Relaxed structures from a DFT study of Ca on Y's site next to Ge on Y's site in Y2O3 (Ia-3); on the Y site with 6 O at a mean 2.28 Å and the Y site with 6 O at a mean 2.28 Å

They can include metastable forms, forms that only their symmetry keeps from distorting, and reference structures, such as a clean host or a free molecule. Many lattices were held, and may come from another functional. Learned potentials proposed many of the starting structures, and made any amorphous part.

A supercell with the defect (1 Ca, 1 Ge, 96 O and 62 Y atoms, charge +1, net moment 1 μB), relaxed in HSE06:
160
Lattice="0 -10.6089 -10.6089 -10.6089 10.6089 0 10.6089 0 -10.6089" pbc="T T T"
Ca -0.024 0.012 -21.179
O 6.791 -6.688 -20.175
O 9.518 -9.07 -19.802
O 1.434 -1.108 -19.663
Y 7.613 -5.312 -18.572
Y -2.307 0.013 -18.576
Y 5.326 -2.654 -18.209
Y -0.01 2.643 -18.219
O 9.23 -6.343 -17.394
O 3.932 -4.261 -17.406
O 1.378 1.047 -17.394
O 6.353 -6.797 -17.289
O 1.046 -3.817 -17.286
O -1.057 -1.487 -17.271
O 6.802 -3.924 -16.957
O 3.83 -1.386 -16.958
O -1.497 1.384 -16.927
Y 7.952 -7.612 -15.913
Y 5.306 -5.304 -15.919
Y 2.65 -3.001 -15.915
Y -2.653 -2.305 -15.91
Y -0.008 0.001 -15.906
Y 2.649 2.307 -15.909
O 3.825 -6.72 -14.862
O -1.49 -3.917 -14.874
O 9.121 -3.924 -14.872
O 1.486 -1.383 -14.868
O -3.894 1.381 -14.863
O 4.258 -3.832 -14.534
O -4.285 -1.49 -14.529
O 6.368 -1.491 -14.538
O 1.043 1.494 -14.528
O -1.046 3.825 -14.535
O 6.68 -6.356 -14.404
O 1.378 -4.272 -14.412
O -1.401 -1.039 -14.408
O 3.924 1.046 -14.425
O 3.77 -9.668 -14.292
Y 5.304 -7.928 -13.594
Y -0.004 -2.65 -13.61
Y -2.302 -5.303 -13.26
Y 2.995 -5.311 -13.264
Y -3.025 0.002 -13.261
Y 2.303 0 -13.262
Y 7.629 0.014 -13.251
Y -2.312 5.305 -13.262
Y 0.002 -7.99 -12.998
Y -5.311 -2.672 -12.927
Y 5.31 -2.648 -12.921
Y -0.002 2.654 -12.917
O -6.899 -0.958 -12.21
O 1.783 -9.506 -12.084
O 1.398 -6.442 -12.099
O 6.692 -4.255 -12.097
O -3.934 -4.241 -12.115
O 3.922 -1.051 -12.102
O -1.401 1.052 -12.103
O 1.377 4.274 -12.116
O 4.277 -6.786 -11.983
O -1.043 -3.815 -11.988
O 1.039 -1.485 -11.993
O -4.28 1.5 -11.988
O 6.343 1.483 -11.996
O 4.253 3.832 -11.994
O -1.028 6.829 -12.004
O -1.486 -6.671 -11.662
O 3.81 -3.931 -11.661
O -3.899 -1.372 -11.658
O 6.797 -1.375 -11.66
O 1.481 1.387 -11.654
O -1.495 3.939 -11.655
Y 2.7 -7.622 -10.63
Y -5.292 -5.316 -10.606
Y -0.002 -5.332 -10.623
Y 5.315 -5.287 -10.613
Y -2.657 -3 -10.611
Y 2.649 -2.307 -10.618
Y -5.305 0.047 -10.586
Y -0.003 0.002 -10.619
Y 5.309 0.002 -10.614
Y -2.651 2.318 -10.611
Y 7.981 2.303 -10.621
Y 2.652 3.002 -10.611
Y 0.002 5.307 -10.607
Y -2.647 7.634 -10.592
Y -7.922 -2.349 -10.494
O 1.489 -3.938 -9.567
O -1.502 -1.379 -9.573
O -6.82 1.376 -9.566
O 3.808 1.385 -9.561
O -3.821 3.926 -9.559
O 1.5 6.67 -9.559
O -1.529 9.207 -9.504
O 1.071 -6.836 -9.254
O -6.3 -1.482 -9.253
O -4.255 -3.819 -9.23
O 4.254 -1.495 -9.224
O -1.061 1.496 -9.232
O 1.04 3.816 -9.242
O -4.264 6.801 -9.224
O -1.377 -4.266 -9.13
O 1.376 -1.047 -9.136
O -3.942 1.043 -9.13
O 6.667 1.039 -9.12
O -6.697 4.247 -9.146
O 3.926 4.26 -9.123
O -1.378 6.336 -9.132
Y 0.005 -2.65 -8.313
Y 5.309 2.645 -8.303
Y -5.308 2.66 -8.294
Y -0.013 7.977 -8.292
Y 2.298 -5.312 -7.97
Y -2.295 -0.004 -7.96
Y 2.99 0.003 -7.976
Y -2.993 5.308 -7.96
Y 2.309 5.304 -7.955
Y -7.618 -0.006 -7.932
Y -0.007 2.663 -7.626
Y -5.302 7.954 -7.618
O -3.908 -1.041 -6.797
O 1.372 1.033 -6.832
O -1.383 4.256 -6.795
O -6.7 6.358 -6.772
O -3.958 9.572 -6.779
O 1.064 -3.781 -6.669
O -1.009 -1.469 -6.681
O -6.345 1.497 -6.679
O 4.259 1.478 -6.651
O -4.263 3.816 -6.688
O -9.117 3.939 -6.353
O 1.49 3.934 -6.377
O -3.821 6.686 -6.353
O 3.767 -1.379 -6.327
O -1.488 1.38 -6.342
Y 0.002 -5.307 -5.318
Y -2.642 -2.291 -5.318
Y -5.297 0.004 -5.297
Y 5.297 -0.031 -5.327
Y -0.016 0.103 -5.285
Y 2.603 2.338 -5.338
Y -2.656 3.008 -5.297
Y -5.293 5.287 -5.301
Y -0.006 5.309 -5.306
Y -7.896 7.586 -5.306
O -3.808 1.382 -4.259
O -6.807 3.934 -4.254
O 0.924 1.688 -4.125
O -1.073 3.84 -3.919
O -6.337 6.783 -3.928
O -1.34 -1.046 -3.84
O -3.933 4.26 -3.814
O -9.219 6.424 -3.84
O 1.72 -1.111 -3.721
Y -0.041 -2.676 -3.028
Y -5.307 2.648 -2.996
Ge 2.611 0.041 -2.651
Y -7.611 5.31 -2.645
O -1.37 1.097 -1.539
O -9.728 8.793 -1.186
O -6.775 6.717 -1.04
